Calculated properties

V-doped rutile TiO2 (4 V on Ti sites and 1 Ti vacancy per 12 formula units), lowest arrangement found, stress-free, space group P1; r2SCAN+rVV10 (remark: not checked against measurements; another form of the cell is lower in this method); ECoN(V) 4.1; maximum V displacement from the ideal position 0.31 Å; maximum O displacement from the ideal position 0.26 Å